We ran SCAN on W9Cu (Cmmm) and found that its density of states within about 0.2 eV of the Fermi energy is 0.449 states/eV per atom.
When tetragonal MgPt$_2$Al (P4/mmm) is calculated with LDA, the density of states within about 0.2 eV of the Fermi energy is 0.302 states/eV per atom and the Fermi velocity averaged over the Fermi surface is 6.955 10⁵ m/s.